amorphous InGaZnO4 generated with a cooling rate of 270 K/ps, 24 Zn atoms, non-defective cell, melt-quench realization 6 | r²SCAN with semicore states (remark: such values missed their lab check; a learned potential made the glass) | overall mean magnitude of the ⁶⁷Zn NMR quadrupolar coupling C_Q 25.7 MHz | site-averaged magnitude of the ⁶⁷Zn NMR quadrupolar coupling C_Q (19 sites with 4 O in the first coordination shell) 24.9 MHz | site-averaged magnitude of the ⁶⁷Zn NMR quadrupolar coupling C_Q (4 sites with 5 O in the first coordination shell) 22.9 MHz